triclinic RuOs₃GeSn₃ in #1 was studied in AM05 (remark: doubtful: so small a gap may close between the k-points), where its calculated energy gap equals 0.02 eV.

Within r2SCAN, a monoclinic WTi₅C₆(100) slab in #12 (6.4 Å slab) (remark: doubtful: it includes the strain energy of another functional's geometry) is found to have an E_surf of 1.72 J m-2.

a hexagonal CoCu(112̄0) slab in #187 (4.9 Å slab) was studied in PBEsol, where its DOS near E_F (about ±0.2 eV) equals 1.163 states/eV per atom, its electron spin polarization in an energy window around E_F equals -63.03 % and its maximum local spin moment equals 1.819 Bohr magnetons.

In the lab, SnSe (Pnma) shows a work function of 3.9 eV. Within PBE, a rocksalt SnSe(110) slab (6.4 Å slab) is found to have a work function of 3.89 eV.

The point defect Va_O⁰ in tetragonal LaOI in #129 (24-site supercell, all Δμ = 0 relative to the elemental phases) was studied in SCAN (remark: doubtful: it includes the strain energy of another functional's geometry), where its E_form equals 7.03 eV.

Within PBEsol, monoclinic HfVSe₄ in #10 (remark: doubtful: it includes the strain energy of another functional's geometry) is found to have an enthalpy of formation of -0.99 eV atom⁻¹.

Within GLLB-SC, a trigonal SnSi₅C₆(101̄0) slab in #157 (9.5 Å slab) is found to have a calculated energy gap of 3.34 eV.

Within HSE06@PBE, a tetragonal GaAl₂P₃(100) slab in #119 (5.8 Å slab) is found to have an IP of 6.02 eV.